{"compound": "InAl(BO3)2", "space_group": "R-3", "method": "DFT (r2SCAN)", "hole effective mass in the ab plane [m0]": 2.9, "mh* (∥ c) [m0]": 4.5}
{"compound": "Y3NbO7", "space_group": "C2221", "method": "DFT (r2SCAN)", "hole effective mass along a [m0]": 1.2, "hole effective mass along the b axis [m0]": 3.0, "mh* (∥ c) [m0]": 3.3}
{"compound": "LiMnInF6", "space_group": "P4_2nm", "method": "r2SCAN+U", "hole effective mass in the ab plane [m0]": 2.7}
{"compound": "Li3CoMnO6", "space_group": "C2", "method": "r2SCAN+U", "hole effective mass at 14 degrees from the direction perpendicular to the bc plane [m0]": 1.7, "hole effective mass along the b axis [m0]": 2.0, "valence-band hole effective mass at an angle of 14° to c [m0]": 5.2}
{"compound": "CoSnO3", "space_group": "R-3", "method": "r2SCAN+U", "hole effective mass in the ab plane [m0]": 20, "mh* (∥ c) [m0]": 17}
{"compound": "NaAcOSe", "space_group": "P4/nmm", "method": "DFT (r2SCAN)", "hole effective mass in the ab plane [m0]": 0.89, "mh* (∥ c) [m0]": 2.5}
{"compound": "Na2SbO(OH)5", "space_group": "P-1", "method": "DFT (r2SCAN)", "hole effective mass at 25 degrees from the direction perpendicular to the bc plane [m0]": 10, "hole mass 16° off [110] [m0]": 14}
{"compound": "C14H20O5", "space_group": "P2_1", "method": "r2SCAN+rVV10", "hole effective mass along the b axis [m0]": 17}
{"compound": "BaLa2PdO5", "space_group": "P4/mbm", "method": "DFT (r2SCAN)", "hole effective mass in the ab plane [m0]": 5.8, "mh* (∥ c) [m0]": 1.8}
{"compound": "Ag2Be2F7", "space_group": "C2/m", "method": "DFT (r2SCAN)", "hole effective mass along the b axis [m0]": 3.1, "hole effective mass at 2 degrees from the direction perpendicular to the bc plane [m0]": 43}
{"compound": "TiV3O8", "space_group": "P1", "method": "r2SCAN+U", "hole mass 23° off [1−10] [m0]": 1.9, "hole mass 8° off [110] [m0]": 3.3}
{"compound": "Na2CaOsO6", "space_group": "P2_1/c", "method": "DFT (r2SCAN)", "hole effective mass at 4 degrees from the direction perpendicular to the ab plane [m0]": 5.7, "hole effective mass along the b axis [m0]": 23, "hole eff. mass (4° from a) [m0]": 33}
{"compound": "Y2SnS4", "space_group": "C2/m", "method": "r2SCAN+rVV10", "hole effective mass at 7 degrees from the direction perpendicular to the bc plane [m0]": 0.38, "hole effective mass along the b axis [m0]": 0.90, "valence-band hole effective mass at an angle of 7° to c [m0]": 0.94}
{"compound": "CsCdCmSe3", "space_group": "Cmcm", "method": "r2SCAN+rVV10", "hole effective mass along a [m0]": 0.57, "hole effective mass along the b axis [m0]": 2.9, "mh* (∥ c) [m0]": 3.3}
{"compound": "Rb2KRuOF5", "space_group": "I4mm", "method": "DFT (r2SCAN)", "hole effective mass in the ab plane [m0]": 13}
{"compound": "CdRhF6", "space_group": "R-3", "method": "DFT (r2SCAN)", "hole effective mass in the ab plane [m0]": 8.3, "mh* (∥ c) [m0]": 13}